DFT results

1. RbCr(C2O4)2·2H2O (space group C2/m): r2SCAN+U Weiss constant θ -0.58 K